First-principles data

formula & symmetry & case & functional & remark & result \\
\hline
N2SiZn & P3m1 & - & hybrid DFT (HSE06) & - & calculated band gap 1.88 eV \\
Te5Tl2 & I4/m & - & DFT-PBEsol & doubtful & shear modulus (VRH average) 10.22 GPa; isotropic Young's modulus in the Voigt–Reuss–Hill (VRH) scheme 25.93 GPa; C11 37.86 GPa; C12 5.40 GPa; C13 9.77 GPa; C33 44.16 GPa \\
S2Se2VW & P-6m2 & - & optB88-vdW & - & magnetic moment per atom 0.12 μB per atom \\
Na4O9P2Ti & Cmme & +1% uniaxial deformation along [001] & DFT (r2SCAN) & - & energy relative to the unstrained structure 0.342 meV/atom; σ_uniaxial (tensile > 0) 0.839 GPa \\
CGeSi2 & Pmm2 & - & WC & - & average DOS within approximately ±0.2 eV of the Fermi level 0.152 states/eV per atom; ⟨vF⟩ 4.994 10⁵ m/s \\
BiLi2NbO6 & R3 & (10-10)-plane biaxial strain: +2% & HSE06@PBE & - & calculated direct band gap 2.638 eV \\
HgSeTeZn & R3m & - & MACE-MPA-0 (machine-learned potential) & - & wavenumber of the lowest-lying optical phonon at the Brillouin zone centre (negative if imaginary) 27.81 cm-1 \\
Ba3HfO9Ti2 & P4/mmm & applied [100]–[001] shear of +6.75% & DFT-PBEsol & - & energy relative to the unstrained structure 21.58 meV/atom; shear component of the stress tensor 7.761 GPa \\